DFT results

* a-InGaZnO₄ (cooling rate 270 K/ps), O atom (neighbours Ga at 1.83 Å (which has 5 O), Zn at 1.90 Å (4 O), Zn at 1.94 Å (4 O); 3.6 Å from the defect) at an O vacancy holding one H (charge +1; as H on metal; the missing O was bonded to 2 In and 2 Ga; nearest metals Ga at 1.9 Å, In at 2.2 Å, Ga at 2.6 Å, In at 2.8 Å and In at 3.5 Å): LAK ΔSCF on r2SCAN geometries (remark: not checked against measurements; a learned potential made the glass; without the cell's charged background, about 0.2 eV higher per unit of positive charge) O 1s binding energy relative to the average for oxygen in the defect-free film -0.74 eV
* amorphous SiO₂ with an amorphous HfO₂ overlayer (model #2), O atom (bonded to 2 Si at 1.65 to 1.68 Å and 1 Hf at 2.25 Å; 0.6 Å into the amorphous SiO2 from the interface) in a stack: r2SCAN ΔSCF on HSE06 geometries (remark: atoms' shifts narrowly missed their lab check; one small model of the interface; includes this model's interface dipole) oxygen 1s binding energy minus its average over the interior of the amorphous HfO₂ layer 2.37 eV
* a-Al₂O₃ on a-InGaZnO₄, O atom (bonded to 3 Al at 1.79 to 1.82 Å; 4.4 Å from the defect's centre; 0.8 Å into the amorphous Al2O3 from the interface) at an O vacancy (charge 0; 5.1 Å into the amorphous Al2O3 from the interface) in a stack: r2SCAN ΔSCF on HSE06 geometries (remark: atoms' shifts narrowly missed their lab check; one small model of the interface) O 1s core-level shift relative to the same atom in the defect-free structure -0.14 eV
* amorphous In-Ga mixed oxide with a molar In-to-Ga ratio of 2:1, O atom (neighbours Ga at 1.91 Å (which has 4 O), Ga at 1.98 Å (5 O), In at 2.27 Å (6 O), In at 2.40 Å (3 O); 2.51 Å from the defect) at an O vacancy holding one H (charge -1; as H on metal; the missing O was bonded to 2 In and 1 Ga; nearest metals In at 1.4 Å, In at 1.9 Å, Ga at 2.2 Å, In at 3.4 Å and In at 3.4 Å): LAK ΔSCF on r2SCAN geometries (remark: not checked against measurements; a learned potential made the glass; metals trap two of the electrons, and in HSE06 such forms are almost never as stable as charge +1; without the cell's charged background, about 0.2 eV higher per unit of positive charge) O 1s binding energy relative to the average for oxygen in the defect-free film 0.28 eV
* GaN with SiO₂ films on its polar faces, O atom (bonded to 3 Si at 1.72 to 1.81 Å; 4.6 Å from the defect's centre; 3.0 Å into the amorphous SiO2 from the interface at the Ga face (0001) of GaN) at an O vacancy (charge +2; 1.2 Å into the amorphous SiO2 from the interface at the Ga face (0001) of GaN) in a stack: r2SCAN ΔSCF on HSE06 geometries (remark: atoms' shifts narrowly missed their lab check; one small model of the interface; atoms move off their sites) O 1s core-level shift relative to the same atom in the defect-free structure 2.78 eV
* amorphous indium gallium zinc oxide with an atomic ratio of In:Ga:Zn = 2:1:2, O atom (of a hydroxyl; neighbours Ga at 2.04 Å (which has 5 O), Ga at 2.07 Å (5 O), Zn at 2.13 Å (5 O); H at 0.974 Å; 0.97 Å from the defect) at interstitial H (charge +1; as a hydroxyl; nearest metals Ga at 2.3 Å, Zn at 2.4 Å, Ga at 2.5 Å, Ga at 2.9 Å and In at 3.3 Å): HSE06 ΔSCF on r2SCAN geometries (remark: a learned potential made the glass; includes a lasting rearrangement of the glass; without the cell's charged background, about 0.2 eV higher per unit of positive charge) O 1s binding energy relative to the average for oxygen in the defect-free film 1.97 eV
* a-La₂O₃ on a-HfO₂, O atom (bonded to 3 Hf at 2.04 to 2.10 Å; 5.9 Å into the amorphous HfO2 from the interface) in a stack: PBEsol ΔSCF on HSE06 geometries (remark: atoms' shifts narrowly missed their lab check; one small model of the interface; includes this model's interface dipole) oxygen 1s binding energy minus its average over the interior of the amorphous La₂O₃ layer 1.25 eV, initial-state O 1s CLS (vs. a-La₂O₃ interior average) 0.83 eV, final-state part of the O 1s CLS (vs. a-La₂O₃ interior mean) 0.42 eV
* amorphous Al2O3 on amorphous In3GaZn2O8, O atom (bonded to 2 Al at 1.73 to 1.74 Å with an angle of 138°; 4.9 Å from the defect's centre; 1.8 Å into the amorphous Al2O3 from the interface) at an O vacancy (charge +2; 2.8 Å into the amorphous In3GaZn2O8 from the interface) in a stack: PBEsol ΔSCF on HSE06 geometries (remark: atoms' shifts narrowly missed their lab check; one small model of the interface; includes a wider rearrangement of the stack; atoms move off their sites; includes this model's interface dipole) oxygen 1s binding energy minus its average over the interior of the amorphous In₃GaZn₂O₈ lacking the defect 0.46 eV, O 1s ΔBE (initial-state part, ref. mean BE inside a-In₃GaZn₂O₈ without the defect) -0.62 eV, O 1s final-state shift, referenced to the mean peak position in the interior of the pristine amorphous In₃GaZn₂O₈ 1.08 eV